First-principles data

According to r2SCAN+rVV10, a (010)-oriented surface of double perovskite Ca2FeOsO6 (d_slab = 5.5 Å) (remark: doubtful: the run may have ended in a false, metastable or unconverged electronic or spin state) has an electron affinity of 4.37 eV.
At the SOGGA level, a (100)-oriented surface of MgAc2O4 (I4/mmm) (d_slab = 9.8 Å) shows an electron affinity of 1.68 eV.
At the PBEsol level, a 2D slab of Hf2PtSe3Te3 (remark: doubtful) shows an electron affinity of 4.39 eV.
According to r2SCAN, the (100) surface of Mg4ZnSe5 (I-4m2) (4.1 Å film) has an electron affinity of 3.14 eV.